Calculated properties

FeIr6Cu in #123, uniaxial strain ∥ [110]: -2.4% | HSE12s | magnetic moment 0.85 μB/atom
Co3CuAl2 in P3m1 | r²SCAN | magnetic moment 0.80 μB/atom
MgV2P2O10 in #12, uniaxial strain ∥ [010]: +2% | LDA+U | magnetic moment 0.13 μB/atom
PbFe2Cl6 in P-31m | LDA | magnetic moment 0.89 μB/atom
Mn2FePtNi8 in #8, under biaxial strain of +0.8% in the (100) plane | HSE06 | magnetic moment 1.43 μB/atom
FeRu2Rh in #119 | PBEsol (remark: not the ground state) | magnetic moment 0.52 μB/atom
wolframite-type nickel molybdate, uniaxial strain ∥ [010]: +0.8% | r²SCAN | magnetic moment 0.33 μB/atom
AcRuCoO6 in #163 | PBEsol | magnetic moment 0.22 μB/atom
La6FeBi2 in #189 | r²SCAN | magnetic moment 0.33 μB/atom
SmBi2O4Cl in #123 | LDA+U+SOC | magnetic moment 0.62 μB/atom
gadolinium ditelluride in #129, uniaxial strain ∥ [001]: +2% | HSE06 | magnetic moment 2.33 μB/atom
Zr2FeN in P63/mmc | WC | magnetic moment 0.20 μB/atom
Rb2CoF4 in #139, FM ordering | r²SCAN | magnetic moment 0.43 μB/atom
CsMnC3N3 in #225, uniaxial strain ∥ [111]: -0.75% | WC | magnetic moment 0.12 μB/atom
cubic iron(III) fluoride in #221, spiral order, spins rotating in 90° steps | PBEsol | magnetic moment 0.00 μB/atom
TiCo2Zn3 in #65 | PBEsol | magnetic moment 0.20 μB/atom
MnRuBr6 in #12, in the unit cell of CuRuBr6 | LDA | magnetic moment 0.69 μB/atom
MnGaSn in #139, AFM stacking of FM (001) layers | PBEsol | magnetic moment 0.00 μB/atom
Fe2PtAu3Ir2 in #47, under biaxial strain of +1.6% in the (010) plane | r²SCAN | magnetic moment 1.13 μB/atom
BaCo6As2 in #123, under biaxial strain of +0.8% in the (001) plane | r²SCAN | magnetic moment 1.09 μB/atom
KFeSe2 in C2/c | SCAN | magnetic moment 0.00 μB/atom
MoVTe4 in #164, under biaxial strain of +2% in the (0001) plane | rev-vdW-DF2 | magnetic moment 0.14 μB/atom
Li3CeSb2 in #164, under +1.2% shear between [11-20] and [1-100] | r2SCAN+SOC | magnetic moment 0.17 μB/atom
RuCoPtPd in #47, in the unit cell of FeCoPtPd | PBEsol | magnetic moment 0.51 μB/atom
Fe3Cd in #223 | r2SCAN+rVV10 | magnetic moment 2.06 μB/atom
SrAg2CuF8 in I-4 | r²SCAN | magnetic moment 0.08 μB/atom
Cs2Li2RhO4 in #71, under biaxial strain of +1% in the (001) plane | r²SCAN | magnetic moment 0.11 μB/atom
Sr2Co2In in #71, FM ordering | PBEsol | magnetic moment 0.30 μB/atom
V3Te2Se2 in #12, FM ordering | PBEsol | magnetic moment 0.23 μB/atom
Hf2MoCo6Al3 in #123, in the unit cell of Ti2MoCo6Al3 | mBEEF (remark: doubtful) | magnetic moment 0.44 μB/atom
Zr2FeRh in #65 | r²SCAN | magnetic moment 0.23 μB/atom
Zn2MnWO6 in P21/c | HSE06 | magnetic moment 0.50 μB/atom